Simulation summary

| formula | symmetry | system | theory | remark | result |
|---|---|---|---|---|---|
| Sc-Ta-V-Ru compound Sc₂TaV₅Ru₈ | No. 139 | - | HSE06 | - | average DOS within approximately ±0.4 eV of the Fermi level 0.738 states/eV per atom |
| iron aluminum silicide (Fe₅Al₂Si) | No. 69 | - | TM | - | average DOS within approximately ±0.4 eV of the Fermi level 0.584 states/eV per atom; max. atomic spin moment ms 2.077 Bohr magnetons |
| tin germanide (SnGe₁₁) | No. 25 | neutral Ge interstitial (Geᵢ), supercell of 24 atoms | BLYP | - | average DOS within approximately ±0.4 eV of the Fermi level 0.266 states/eV per atom |
| WAl12 | Im-3 | Sn substituting for Al, 1 in 24 | PBEsol | - | average DOS within approximately ±0.4 eV of the Fermi level 0.310 states/eV per atom |
| calcium iridate (CaIrO₃) | No. 182 | Cr incorporated on the Ir sublattice (Cr(Ir)), substitution level 1/6 | LDA | - | average DOS within approximately ±0.4 eV of the Fermi level 0.421 states/eV per atom; net μ_spin per cell 0.099 Bohr magnetons; max. atomic spin moment ms 1.388 Bohr magnetons |
| Hf3Pd3Zn2 | P63/mcm | Cu substituting for Zn, 1 in 8 | PBEsol | doubtful: the average over energy may be far from the value at the Fermi level itself, and can even change the other way | average DOS within approximately ±0.4 eV of the Fermi level 0.654 states/eV per atom |
| neptunium sulfide (NpS₂) | No. 129 | Sb incorporated on the S sublattice (Sb(S)) (5-fold site), x_Sb = 12.5% | PBEsol | - | average DOS within approximately ±0.4 eV of the Fermi level 2.068 states/eV per atom; electron spin polarization in an energy window around EF 81.64 %; net μ_spin per cell 12.24 Bohr magnetons; max. atomic spin moment ms 3.216 Bohr magnetons |
| Y₄SiSeS₂ | No. 10 | N incorporated on the S sublattice (N(S)) (site 1 of 2), x_N = 25% | LDA | - | average DOS within approximately ±0.4 eV of the Fermi level 0.323 states/eV per atom |